HSE06 gives Ta2RuNiSn2 in I-42d, no. 122 a cell volume per atom of 18 Å³/atom.